Calculated properties

r2SCAN meta-GGA run on Bi at the bcc Mo Σ3(110) twist grain boundary, one solute atom per 0.84 nm² (remark: not checked against measurements) finished: free-surface segregation energy from a substitutional site in bulk Mo (negative if bound) (solute at its most stable site on either fracture surface) = -4.16 eV